First-principles data

Calculations on a C atom (in C2H8NOSi; bonded to 3 H and N; one of 2 alike) of the adsorbed product of the step O-SiH(NMe2)2* + H2O → O-SiH(NMe2)(OH)* + HNMe2 (earlier: SiH(NMe2)3 binds at O-H and loses NMe2 as HNMe2) on amorphous SiO2 with 4.1 OH per nm² (coverage 0.69 per nm²) with PBEsol ΔSCF on r²SCAN+rVV10 geometries (remark: not checked against measurements; one small patch, and a learned potential made the glass; the surface is metastable, as it has a lower form; the product may have lower forms) yield a core-level C 1s binding-energy shift (relative to C bonded to 3 H and N in gaseous SiH(NMe2)3) of 0.17 eV.
With r²SCAN ΔSCF on r²SCAN+rVV10 geometries, we obtain for a C atom (in C6H15O3Si; bonded to 2 H, O and C; one of 3 alike) of the adsorbed product of the step N-H* + Si(OEt)4 → N-Si(OEt)3* + EtOH on NH₂/NH-terminated β-Si₃N₄(0001) with 6.0 NH₂ nm⁻² and 6.0 NH nm⁻² (adsorbed at an areal density of 0.67/nm²) (remark: not checked against measurements; the product may have lower forms) a core-level C 1s binding-energy shift (relative to C bonded to 2 H, O and C in gaseous Si(OEt)4) of -1.07 eV, an initial-state part of the C 1s shift (relative to C bonded to 2 H, O and C in gaseous Si(OEt)4) of -0.13 eV and a final-state (screening) part of the C 1s shift (relative to C bonded to 2 H, O and C in gaseous Si(OEt)4) of -0.94 eV.
With HSE06 ΔSCF on r²SCAN+rVV10 geometries, we obtain for a C atom (bonded to 2 O and C) of intact adsorbed acetic acid on bare Si₀.₅Ge₀.₅(100) slab with surface dimers buckled in a p(2 × 2) pattern (adsorbed at an areal density of 0.82/nm²) (remark: not checked against measurements; one random arrangement of the alloy; less sure, as electrons probably drifted into a level that the hole pulls down) a core-level C 1s binding-energy shift (relative to C bonded to 2 O and C in gaseous AcOH) of -1.59 eV.
Calculations on a C atom (bonded to 3 C and Ru; one of 3 alike) of intact adsorbed (2,4-dimethylpentadienyl)(ethylcyclopentadienyl)ruthenium on hydroxyl-covered monoclinic HfO₂(1̄11) with OH densities of 2.3 nm⁻² (terminal) and 2.3 nm⁻² (bridging) (adsorbed at an areal density of 0.76/nm²) with PBEsol ΔSCF on r²SCAN+rVV10 geometries (remark: not checked against measurements) yield a core-level C 1s binding-energy shift (relative to C bonded to 3 C and Ru in gaseous Ru(EtCp)(dmpd), 1.43, 1.43, 1.50 and 2.15 Å from its heavy neighbours) of -0.08 eV.
Calculations on V_C in 4H-silicon carbide [P6₃mc] (4H polytype, charge 0, on the C site with 4 Si at 1.89 Å, atom: C with 4 Si at 1.89 to 1.98 Å, 3.0 Å from the defect) with PBEsol ΔSCF on r²SCAN geometries (remark: such values missed their lab check) yield a core-level C 1s binding-energy shift (relative to the same site in the perfect crystal) of 0.25 eV and a core-level C 1s binding-energy shift (relative to the mean over C's sites in the perfect crystal) of 0.27 eV.
Calculations on a C atom (bonded to 2 H, C and Al) of intact adsorbed AlEt3 on Ru(0001) (clean surface) (adsorbed at an areal density of 0.99/nm²) with r²SCAN ΔSCF on r²SCAN+rVV10 geometries (remark: not checked against measurements; partly dissociated, with a bond stretched by over 18%) yield a core-level C 1s binding-energy shift (relative to C bonded to 2 H, C and Al in gaseous AlEt3, after adding the adsorbate-free surface's work function) of -0.88 eV, an initial-state part of the C 1s shift (relative to C bonded to 2 H, C and Al in gaseous AlEt3, after adding the adsorbate-free surface's work function) of 1.07 eV and a final-state (screening) part of the C 1s shift (relative to C bonded to 2 H, C and Al in gaseous AlEt3, after adding the adsorbate-free surface's work function) of -1.95 eV.
With r²SCAN ΔSCF on r²SCAN+rVV10 geometries, we obtain for a C atom (bonded to H and 2 C, and to Ir of the surface) of intact adsorbed (1,3-cyclohexadiene)(methylcyclopentadienyl)iridium on Ir(111) (clean surface) (adsorbed at an areal density of 0.98/nm²) (remark: not checked against measurements; partly dissociated, with a bond stretched by over 18%) a core-level C 1s binding-energy shift (relative to C bonded to H, 2 C and Ir in gaseous Ir(MeCp)(chd), 1.42, 1.43 and 2.27 Å from its heavy neighbours, after adding the adsorbate-free surface's work function) of -0.67 eV, an initial-state part of the C 1s shift (relative to C bonded to H, 2 C and Ir in gaseous Ir(MeCp)(chd), 1.42, 1.43 and 2.27 Å from its heavy neighbours, after adding the adsorbate-free surface's work function) of 1.62 eV and a final-state (screening) part of the C 1s shift (relative to C bonded to H, 2 C and Ir in gaseous Ir(MeCp)(chd), 1.42, 1.43 and 2.27 Å from its heavy neighbours, after adding the adsorbate-free surface's work function) of -2.29 eV.
Calculations on a C atom (in C9H17HfN2; bonded to 3 H and N; one of 4 alike) of the adsorbed product of the step HfCp(NMe2)3 → Hf(C5H5)(NMe2)2* + NMe2* on bare Si(100) p(2×2) surface with tilted dimers (adsorbed at an areal density of 0.85/nm²) with r²SCAN ΔSCF on r²SCAN+rVV10 geometries (remark: not checked against measurements; the product may have lower forms) yield a core-level C 1s binding-energy shift (relative to C bonded to 3 H and N in gaseous HfCp(NMe2)3) of -0.01 eV, an initial-state part of the C 1s shift (relative to C bonded to 3 H and N in gaseous HfCp(NMe2)3) of 1.79 eV and a final-state (screening) part of the C 1s shift (relative to C bonded to 3 H and N in gaseous HfCp(NMe2)3) of -1.80 eV.
With HSE06 ΔSCF, we obtain for a C atom (bonded to 1 C at 1.65 Å and 3 Si at 1.92 to 1.93 Å; bonded to the added C; 6.3 Å into the 4H-SiC from the interface at the Si face (0001) of 4H-SiC) at C on Si's site (charge 0; 5.8 Å into the 4H-SiC from the interface at the Si face (0001) of 4H-SiC) in a stack of nitrided SiO₂ layer on the basal faces of 4H-SiC (remark: atoms' shifts narrowly missed their lab check; one small model of the interface) a core-level C 1s binding-energy shift (relative to the same atom without the defect) of 0.69 eV.
Calculations on a C atom (bonded to 3 F and C; one of 2 alike) of intact adsorbed hexafluoroacetylacetone (enol) on pristine RuAl(110) (adsorbed at an areal density of 1.00/nm²) with PBEsol ΔSCF on r²SCAN+rVV10 geometries (remark: not checked against measurements) yield a core-level C 1s binding-energy shift (relative to C bonded to 3 F and C in gaseous Hhfac, 1.32, 1.34, 1.35 and 1.54 Å from its heavy neighbours, after adding the adsorbate-free surface's work function) of -2.41 eV.
With RPBE ΔSCF on r²SCAN+rVV10 geometries, we obtain for a C atom (in C8H21N2Si; bonded to 3 H and C; one of 6 alike) of reacted SiH2(NHtBu)2 (split into C8H21N2Si (on Si and Ti) and H (on Si)) on pristine C54 TiSi₂(001) (adsorbed at an areal density of 0.64/nm²) (remark: not checked against measurements; the thin slab distorts; the surface is metastable, as it has a lower form; other products may be lower; the hole is probably overscreened in this small cell) a core-level C 1s binding-energy shift (relative to C bonded to 3 H and C in gaseous SiH2(NHtBu)2, after adding the adsorbate-free surface's work function) of -1.20 eV.
With r²SCAN ΔSCF on r²SCAN+rVV10 geometries, we obtain for a C atom (in CO; bonded to O, and to 3 Mo of the surface) of the adsorbed product of the step Ru(dmbd)(CO)3 → Ru(dmbd)(CO)2* + CO* (dmbd = 2,3-dimethylbutadiene) on Mo(110) (clean surface) (adsorbed at an areal density of 0.89/nm²) (remark: not checked against measurements; the product may have lower forms) a core-level C 1s binding-energy shift (relative to C bonded to O and Ru in gaseous Ru(dmbd)(CO)3, after adding the adsorbate-free surface's work function) of -3.92 eV, an initial-state part of the C 1s shift (relative to C bonded to O and Ru in gaseous Ru(dmbd)(CO)3, after adding the adsorbate-free surface's work function) of -0.41 eV and a final-state (screening) part of the C 1s shift (relative to C bonded to O and Ru in gaseous Ru(dmbd)(CO)3, after adding the adsorbate-free surface's work function) of -3.51 eV.